Simulation summary

With DD-RSH-CAM, we obtain for MgCdSSe (#25) ((010)-plane biaxial strain: +1.6%) a calculated band-gap energy of 3.14 eV.

Calculations on Cu₃Sn₄ (#12) (using the Au₃Sn₄ cell parameters) with mTASK yield a calculated band-gap energy of 0.00 eV.

Calculations on InAl₂P₂As (#44) with CAM-B3LYP yield a calculated band-gap energy of 4.71 eV.

With DFT-HSE06, we obtain for Ba₂FeLi (#160) (remark: not the ground state; doubtful: the run may have ended in a false, metastable or unconverged electronic or spin state) a calculated band-gap energy of 0.00 eV.

Calculations on Mg₅ZnTe₆ (#162) (+2% [0001] uniaxial strain, lateral dimensions fixed) with SG4 yield a calculated band-gap energy of 0.00 eV.

With DFT-HSE06, we obtain for KZrO₃ (#12) (remark: doubtful: two programs disagree under PBEsol) a calculated band-gap energy of 4.88 eV.

With PBEsol+SOC, we obtain for TiNbP2 (P-3m1) (on the lattice of TiWP2) a calculated band-gap energy of 0.00 eV.

With r²SCAN+SOC, we obtain for HfZrN (Pmn21) a calculated band-gap energy of 0.00 eV.

Calculations on Ag₂HgGeTe₄ (#121) with BLYP+D3(BJ) yield a calculated band-gap energy of 0.00 eV.

With DFT-HSE06, we obtain for ordered Ga₀.₇₅Al₀.₂₅P (#115) ((001)-plane biaxial strain: +1.5%) a calculated band-gap energy of 2.08 eV.

With DFT-r2SCAN, we obtain for Mg₂CdHgZnSe₅ (#8) a calculated band-gap energy of 1.43 eV.

With DFT-HSE06, we obtain for Ag₂TiSTe₂ (#36) (remark: doubtful: a reported test of magnetic order or of stability may not show what is said of it) a calculated band-gap energy of 0.47 eV.